DFT results

Q: What does r²SCAN+D3(BJ) give for MgHg4Te5 in R3m?
A: The calculated HOMO-LUMO gap is 0.000 eV.

Q: What does r2SCAN meta-GGA give for Ti replacing Ir (Ti_Ir) in D019 MoIr3 (1 in 18)?
A: The length of lattice vector a is 5.505 Å, the lattice parameter c is 4.396 Å, the mean distance between the dopant and its 12 nearest neighbours is 2.731 Å and the relative change in volume per atom is 0.373 %.